First-principles data

| formula | case | method | remark | result |
|---|---|---|---|---|
| low-cristobalite SiO2 (101) facet terminated by single silanols at 4.9/nm² | N atom (in C8H19HfN2O2; bonded to 2 C and Hf; one of 2 alike) of the adsorbed product of the step O-Hf(NEtMe)3* + AcOH → O-Hf(NEtMe)2(OAc)* + HNEtMe (earlier: Hf(NEtMe)4 binds at O-H and loses NEtMe as HNEtMe), adsorption density 0.61 nm⁻² | PBEsol ΔSCF on r2SCAN+rVV10 geometries | not checked against measurements; the product may have lower forms | N 1s core-electron binding energy (CEBE) relative to that of N with 2 C and one Hf as bonded neighbors in the free TEMAH molecule -0.07 eV |
| amorphous HfO2 surface at a coverage of 6.7 OH per nm² | N atom (bonded to 2 C and Al; accepting an H bond from O) of intact adsorbed Al(NMe2)3, adsorption density 0.84 nm⁻² | PBEsol ΔSCF on r2SCAN+rVV10 geometries | not checked against measurements; one small patch, and a learned potential made the glass; at best metastable, as a reacted form is lower | N 1s CLS (reference: N bonded to 2 C and Al in gas-phase Al(N(CH3)2)3) -0.63 eV |
| hydroxylated wurtzite ZnO(0001) (5.6 bridging OH/nm²) | N atom (in C8H24N4Ta; bonded to 2 C and Ta, and to Zn of the surface) of the adsorbed product of the step O-H* + Ta(NMe2)5 → O-Ta(NMe2)4* + HNMe2, adsorption density 0.92 nm⁻² | HSE06 ΔSCF on r2SCAN+rVV10 geometries | not checked against measurements; the slab has an unscreened polarization field; the product may have lower forms | N 1s binding energy shift with respect to N bonded to 2 C and Ta in gaseous pentakis(dimethylamido)tantalum, average of 5 such atoms -2.02 eV |
| bare (100) face of TiN | N atom (bonded to 2 C and Ta; N-C 1.44 to 1.46 Å, N-Ta 2.05 Å) of intact adsorbed Ta(NMe2)5, adsorption density 0.86 nm⁻² | r2SCAN ΔSCF on r2SCAN+rVV10 geometries | not checked against measurements; the hole is probably overscreened in this small cell | core-level N 1s binding-energy shift (relative to N bonded to 2 C and Ta in gaseous Ta(NMe2)5, a mean over 5 such atoms, after adding the adsorbate-free surface's work function) -1.50 eV; final-state (screening) part of the N 1s shift (relative to N bonded to 2 C and Ta in gaseous Ta(NMe2)5, a mean over 5 such atoms, after adding the adsorbate-free surface's work function) -1.98 eV |
| bare Mo(110) slab | N atom (in C4H11NSi; bonded to 2 C and Si, and to Mo of the surface) of reacted SiH3(NEt2) (split into C4H11NSi (on Mo) and 2 × H (on Mo)), adsorption density 0.89 nm⁻² | PBEsol ΔSCF on r2SCAN+rVV10 geometries | not checked against measurements; other products may be lower | core-level N 1s binding-energy shift (relative to N bonded to 2 C and Si in gaseous SiH3(NEt2), after adding the adsorbate-free surface's work function) -0.21 eV |
| Si3N4 on (111) silicon | N atom (bonded to 2 H at 1.03 to 1.04 Å and 2 Si at 1.82 to 1.83 Å; bonded to the added H; 3.0 Å into the amorphous Si3N4 from the interface) at interstitial H (charge +1; 3.3 Å into the amorphous Si3N4 from the interface) in a stack | PBEsol ΔSCF on HSE06 geometries | atoms' shifts narrowly missed their lab check; one small model of the interface | N 1s binding energy shift with respect to the same atom without the defect 2.90 eV; initial-state contribution to the N 1s core-level shift relative to the same atom without the defect 2.73 eV; core-hole screening contribution to the N 1s shift with respect to the same atom in the absence of the defect 0.17 eV |
| bare Ge(100), with buckled dimers (p(2×2)) | N atom (in NH2; bonded to 2 H, and to Ge of the surface) of the adsorbed product of the step NH3 → NH2* + H* (NH3 dissociates at a bond to H), coverage 0.78 per nm² | r2SCAN ΔSCF on r2SCAN+rVV10 geometries | not checked against measurements; the product may have lower forms | E_B(N 1s) − E_B(N 1s of N bonded to 3 H in gas-phase NH3) -2.96 eV; N 1s CLS in the initial-state approximation, relative to N bonded to 3 H in an isolated NH3 molecule 0.61 eV; final-state term of ΔBE(N 1s) vs. gas-phase NH3 (reference N bonded to 3 H) -3.57 eV |
| hexagonal GaN | vacant nitrogen site neighboring substitutional calcium on the gallium site, charge 0, atom: N with 3 Ga at 1.89 to 1.90 Å and 1 Ca at 2.22 Å, 2.2 Å from the defect | HSE06 ΔSCF on r2SCAN geometries | such values missed their lab check | ΔE_B(N 1s) relative to the perfect crystal -0.93 eV |
| bare Ru(0001) slab | N atom (in C2H6N; bonded to 2 C, and to 2 Ru of the surface) of the adsorbed product of the step Ta(NMe2)5 → Ta(NMe2)4* + NMe2*, adsorption density 0.99 nm⁻² | PBEsol ΔSCF on r2SCAN+rVV10 geometries | not checked against measurements; the product may have lower forms | core-level N 1s binding-energy shift (relative to N bonded to 2 C and Ta in gaseous Ta(NMe2)5, a mean over 5 such atoms, after adding the adsorbate-free surface's work function) 0.92 eV |
| amorphous InGaZnO4 with 6.9 OH per nm² | N atom (in C12H33N4Zr; bonded to H, 2 C and Zr) of reacted Zr(NEtMe)4 (turned into C12H33N4Zr (with H from the slab, on Ga and O)), coverage 0.43 per nm² | r2SCAN ΔSCF on r2SCAN+rVV10 geometries | not checked against measurements; one small patch, and a learned potential made the glass; the surface is metastable, as it has a lower form; other products may be lower | N 1s binding energy shift relative to N bonded to 2 C and Zr in gas-phase TEMAZ 1.68 eV; initial-state part of the N 1s shift (relative to N bonded to 2 C and Zr in gaseous Zr(NEtMe)4) 1.81 eV; final-state (screening) part of the N 1s shift (relative to N bonded to 2 C and Zr in gaseous Zr(NEtMe)4) -0.13 eV |
| hexagonal BN | substitutional carbon on the nitrogen site neighboring a boron-on-nitrogen antisite, at the measured lattice, charge -1, atom: N with 3 B at 1.40 to 1.45 Å, 2.6 Å from the defect | PBEsol ΔSCF on r2SCAN geometries | such values missed their lab check | ΔE_B(N 1s) relative to the perfect crystal -1.59 eV |
| hydroxylated anatase TiO2(001) surface (4.7 terminal OH/nm²) | N atom (in C6H18N3O3Ti; bonded to 2 C and Ti; one of 3 alike) of the adsorbed product of the step O-Ti(NMe2)3* + O3 → O-Ti(NMe2)2(NMeCH2-OOOH)* (earlier: Ti(NMe2)4 binds at O-H and loses NMe2 as HNMe2), adsorption density 0.78 nm⁻² | HSE06 ΔSCF on r2SCAN+rVV10 geometries | not checked against measurements; the real surface's full reconstruction is left out; the product may have lower forms | N 1s binding energy minus that of N bonded to 2 C and Ti in gas-phase Ti(NMe2)4 0.46 eV |
| pristine (0001) facet of β-phase Si3N4 | N atom (in C8H21N2Si; bonded to 2 C and Si, and to Si of the surface) of reacted SiH2(NEt2)2 (split into C8H21N2Si (on N and Si) and H (on Si)), adsorption density 0.67 nm⁻² | HSE06 ΔSCF on r2SCAN+rVV10 geometries | not checked against measurements; the surface is metastable, as it has a lower form; other products may be lower | ΔE_B(N 1s) vs. N bonded to 2 C and Si in gas-phase SiH2(NEt2)2 2.42 eV |
| 2H-AlN | substitutional zirconium on the aluminum site neighboring substitutional magnesium on the aluminum site, charge 0, atom: N with 2 Al at 1.86 Å, 1 Zr at 1.99 Å and 1 Mg at 2.07 Å, 2.0 Å from the defect | HSE06 ΔSCF on r2SCAN geometries | such values missed their lab check | ΔE_B(N 1s) relative to the perfect crystal -0.40 eV |